[HSE06] corundum-type Ga₂O₃, Ce dopant on a Ga site, atoms exchanged with reservoirs of the pure elements (remark: a hybrid suits this metal reservoir poorly; not checked against measurements): midgap formation energy = -3.61 eV, preferred defect charge q with the electron chemical potential at mid-gap = 1 e, formation energy E_f of the defect with charge +2 for a Fermi level at the top of the valence band = -6.12 eV, formation energy E_f of the defect with charge +1 for a Fermi level at the top of the valence band = -5.92 eV, formation energy E_f of the defect with charge 0 for a Fermi level at the top of the valence band = -2.48 eV
[r2SCAN molecular dynamics] Si(111):CH₃ (1 ML, atop every top Si), one impact of a neutral 25 eV Ar atom, normal incidence, trajectory passing 1.03 Å from a H atom 2.3 Å above the top and 1.30 Å from a H atom 2.3 Å above the top, slab at 0 K, depth measured down from the host's highest atom, negative above it (remark: one trajectory, not a mean): increase in potential energy at t = 41 fs = 5.28 eV, increase in potential energy at t = 49.2 fs = 10.90 eV, increase in potential energy at t = 84.9 fs = 14.01 eV, increase in potential energy at t = 110.8 fs = 16.62 eV, increase in potential energy at t = 135.3 fs = 13.96 eV, increase in potential energy at t = 294.5 fs = 13.22 eV
[harmonic transition-state theory on optB88-vdW//rev-vdW-DF2] elementary step HI* → H* + I* on Cl/Rh(111) (Cl precoverage 7.0 nm⁻²), 1.01 nm² of surface per periodic cell (remark: the same calculation in rev-vdW-DF2 missed its lab check on clean surfaces' barriers): log₁₀(k_−1/s⁻¹), reverse step, per site with θ = 1 for each reacting adsorbate, T = 300 °C = 4.9
[optB86b-vdW on r2SCAN geometries] hexagonal AlTi₂C (P6₃/mmc), Li diffusion by exchange with a vacancy, substitutional on the Al site, paired with V_Al (remark: not checked against measurements; a structure wasn't relaxed in its final electronic state): E_b(solute–vacancy), with E_b > 0 for attraction = -0.01 eV
[r2SCAN+rVV10] bare Ir(111), band of the antisymmetric Ir-C stretch of CH2 bonded to two Ir (one mode per cell) at the reacting site after the step Me* → CH2* + H* (earlier: Me is adsorbed alone), 1.0 nm² cell (remark: not checked against measurements; other bonds also changed, which the equation doesn't show; the product may have lower forms): infrared intensity I_⊥ (per cell, field perpendicular to the surface plane) = 0.0 km/mol
[r2SCAN] 4H-SiC, La dopant on a C site, 4H polytype, off-center La_C(h), charge state +2, 1 unpaired electron: d(La–Si) for the 4th closest Si atom among the neighbours of La and of its initial site = 2.72 Å, La–Si stretching force constant for the 4th nearest Si among the neighbors of La and of its initial site = 10.1 eV/Å², distance r(La–C) to the 3rd–4th nearest C (counting atoms neighbouring La or its initial position) = 2.74 Å, radial force constant for the 3rd to 4th shortest La–C contacts (counting C atoms neighbouring La or its unrelaxed site) = 1.5 eV/Å²
[rev-vdW-DF2//r2SCAN+rVV10] clean (111) surface of Cu₂O following HCl adsorption to a coverage of 2.4 molecules/nm², removal of one surface atom as H2O(g), simulation cell with a 1.24 nm² cross-section parallel to the surface (remark: not checked against measurements; a rebuilt layer, which a real surface needn't reach; an upper bound): lowest removal energy found among the sites, with any ligands supplied by the surface = 1.09 eV
[harmonic transition-state theory on r2SCAN+rVV10//rev-vdW-DF2] reaction Ru(cod)(CO)3* → Ru(cyclo[CCH2CH2CHCHCH2CH2CH])(CO)3* + H* on Ru(0001) precovered with 1.3 cod per nm², 1.59 nm² cell, cod: 1,5-cyclooctadiene (remark: the same calculation in rev-vdW-DF2 missed its lab check on clean surfaces' barriers; an adsorbed state may be short-lived; only an estimate, as no saddle converged; may be too fast, as any rise to the separated fragments isn't counted): lg(k_fwd/s⁻¹) at 200 °C = 8.1, lg(k_fwd/s⁻¹) at 300 °C = 8.9, lg(k_fwd/s⁻¹) at 400 °C = 9.5
[r2SCAN] cubic AlAs, As vacancy defect, total magnetization (μB): 1 for q = 0, 0 for q = -1 (remark: one charge is never the lowest (negative U); such values missed their lab check): E_rel (q = 0, from the q = -1 geometry) = 0.47 eV, dimensionless Huang–Rhys coupling constant S for the defect relaxing in charge state 0 from its charge -1 geometry = 29, effective vibrational quantum ħΩ at charge 0 along the generalized coordinate Q between charge states 0 and -1 = 15 meV, E_rel (q = -1, from the q = 0 geometry) = 0.56 eV, dimensionless Huang–Rhys coupling constant S for the defect relaxing in charge state -1 from its charge 0 geometry = 26, effective vibrational quantum ħΩ at charge -1 along the generalized coordinate Q between charge states 0 and -1 = 21 meV
[ωB97M-V/SMD//B3LYP-D4 with no outer waters] [Sc(C₂O₄)(OH)(H₂O)₄] in water, pentagonal bipyramidal, singlet, ligand bound by 2 carboxyl O; ligand, in any protonation state: oxalate: lowest scandium–carboxyl oxygen Wiberg bond order = 0.39, highest Sc–O(carboxyl) Wiberg bond order = 0.40, bond order between scandium and coordinated OH⁻ from Wiberg analysis = 0.81, smallest Sc–O(water) Wiberg bond index (WBI) = 0.26, WBI_max(Sc–OH₂) = 0.28
[r2SCAN+rVV10] amorphous SiO₂ containing one OH for every six silicon atoms (simulated as Si₃₆O₇₅H₆), reaction Si-O + CH3OH → Si-OCH3 + H-O of one molecule with one Si-O bond, single representative site in the absence of the molecule, bond length 1.61 Å, bond angle 156° at O, nearest neighbors 4 O for the attacked Si and 2 Si for the leaving O (remark: the glass is a bond-switching model): atoms-in-molecules (AIM) charge on the Si undergoing attack = 3.27 e, Bader charge on the leaving O atom = -1.63 e
[LAK on r2SCAN geometries] amorphous In-Zn oxide (In:Zn = 1:1), Zn atom (bonded to 4 O; 3.24 Å from the defect) at an O vacancy holding two H (charge 0; as two H on metals; the missing O was bonded to 3 In and 1 Zn; nearest metals Zn at 1.9 Å, In at 2.1 Å, In at 2.2 Å, In at 2.8 Å and In at 3.0 Å) (remark: such values missed their lab check; a learned potential made the glass): C_Q (e²qQ/h) of ⁶⁷Zn = -17.0 MHz
[HSE06] V_O defect in the interface region of GeO₂ on Ge(001), a-GeO₂ side, 4.8 Å from interface 1, site with 2 Ge nearest neighbors (remark: one site in one model; one charge is only metastable; this method missed its lab check): (+1/0) charge transition level above the Ge VBM = -0.41 eV, distance of the (+1/0) trap level below E_C of Ge = 1.08 eV, E_t − E_v (+1/0), a-GeO₂ = 3.00 eV, E_c − E(+1/0), amorphous GeO₂ = 2.19 eV, (0/-1) charge transition level above the Ge VBM = 1.29 eV, distance of the (0/-1) trap level below E_C of Ge = -0.63 eV
[PBEsol] a-SiO₂ terminated by OH at an areal density of 4.1 nm⁻², band of the Si-O stretch of O bonded to Hf and Si (mixed with the antisymmetric Hf-O stretch of O bonded to Hf and Si; the lower in wavenumber of 2 such; one mode per cell) at the reacting site after the step (O)2HfCl2* + H2O → (O)2HfCl(OH)* + HCl (earlier: HfCl4 binds at O-H and loses Cl as HCl, then the grafted group loses Cl as HCl to another O-H), cell covering 1.5 square nanometres (remark: such values missed their lab check in r2SCAN+rVV10; one small patch, and a learned potential made the glass; the product may have lower forms): harmonic normal-mode frequency = 1002 1/cm
[harmonic transition-state theory on RPBE//rev-vdW-DF2] reaction Al(CH3)(Cp)* → Al(Cp)* + CH3* on Al-terminated D023-ZrAl3(110): lg(k_fwd/s⁻¹) at 200 °C = 11.9, lg(k_fwd/s⁻¹) at 300 °C = 12.0, lg(k_fwd/s⁻¹) at 400 °C = 12.1, log₁₀(k_−1/s⁻¹), reverse step, per site with θ = 1 for each reacting adsorbate, T = 300 °C = 8.6
[r2SCAN on r2SCAN+rVV10 geometries] β-Si₃N₄ (0001) surface without adsorbates, surface N atom (bonded to 2 Si, and to Si of the adsorbate; 0.3 Å below the adsorbate-free surface's top heavy atom) beside reacted Si2Cl6 (split into Cl4Si2 (on N and Si) and 2 × Cl (on Si)), 0.67 nm⁻² coverage (remark: the surface is metastable, as it has a lower form; other products may be lower): net Bader charge of the nitrogen atom in the ground state = -2.24 e, Bader charge of N with the core hole (hole charge included) = -1.70 e
[LAK on r2SCAN+rVV10 geometries] 2H-MoTe2 (P63/mmc) with V on 2% of the Mo sites (2.6×10²⁰ cm⁻³), bulk layered crystal, periodic array of neutral dopants, at the undoped r2SCAN+rVV10 lattice, no spin-orbit coupling (remark: not checked against measurements; the mass is rough, as the band is strongly mixed): Fermi velocity relative to that of the undoped band, corrected for supercell zone folding = 0.87
[HSE06 on r2SCAN geometries] anatase TiO₂ (I41/amd) containing 1.8×10²¹ cm⁻³ substitutional Cl on O sites (3.12% site fraction), q = 0 dopants in a periodic supercell, undoped-host r2SCAN lattice parameters, site symmetry C_s, scalar-relativistic (remark: not checked against measurements): VBM shift upon doping, with host-core alignment = -0.107 eV, Bloch character retained by the valence band edge = 79 %, percentage contribution of chlorine to the valence band maximum (VBM) = 2.6 %, conduction-band shift ΔE_c relative to the undoped crystal, aligned at the host cores = -0.044 eV, unfolded spectral weight of the conduction band minimum = 89 %, projection of the CBM state onto Cl = 0.1 %
[r2SCAN+rVV10] monoclinic P21/c HfO₂ co-doped with Ba (3.12%) and Ta (6.25%) on the cation sublattice, fully relaxed, single Hf₂₉Ta₂BaO₆₄ SQS (remark: not checked against measurements): ⟨ε_∞⟩ = 4.66
[harmonic transition-state theory on r2SCAN+rVV10//rev-vdW-DF2] the reaction AlH(CH3)2* → Al(CH3)2* + H* on Al-terminated RuAl(100) precovered with 1.9 PF3 per nm², 1.07 nm² cell (remark: the same calculation in rev-vdW-DF2 missed its lab check on clean surfaces' barriers; it may split as it lands): lg(k_fwd/s⁻¹) at 200 °C = 3.2, lg(k_fwd/s⁻¹) at 300 °C = 5.0, lg(k_fwd/s⁻¹) at 400 °C = 6.3
[r2SCAN with semicore states] a-InGaZnO (In:Ga:Zn = 4:1:1), In atom (bonded to 6 O at 2.06 to 2.24 Å), defect-free, melt-quenched sample 6 (remark: such values missed their lab check, which had only other elements; a learned potential made the glass): ¹¹⁵In quadrupolar coupling constant C_Q = -197 MHz
[r2SCAN with half a core hole] amorphous indium-zinc oxide (1:2 In:Zn), O atom (neighbours In at 2.07 Å (which has 5 O), In at 2.16 Å (5 O), In at 2.19 Å (6 O)), quenched sample no. 6, free of defects, convolved with a 1 eV broadening function, energies calibrated on the observed peak of ZnO (remark: not checked against measurements; a learned potential made the glass): O K-edge absorption cross section at the 1st of 2 peaks = 1.05 Mb, O K-edge XAS peak cross-section (peak 2 of 2) = 1.00 Mb
[r2SCAN+rVV10] Y-doped wurtzite AlN with Y on 8.33% of cation sites, filling adjacent (0001) planes one after another, stress: 0, cell: Al₄₄Y₄N₄₈, polarization switching: homogeneous, path: via layered hexagonal: volume per cation at the transition state = 20.73 Å^3, axial ratio c/a of the saddle-point configuration = 1.278, calculated electronic band gap (at the transition state) = 3.10 eV
[r2SCAN] interstitial O near the interface of SiO2 on Si0.5Ge0.5(001) strained to Si, 0.1 Å into the Si0.5Ge0.5 from interface 1, bonded to 2 Si at charge 0, bonded to 2 Si at charge -2 (remark: one site in one model; shallow levels aren't counted): defect charge q stable over the whole Si₀.₅Ge₀.₅ bandgap = 0.00 e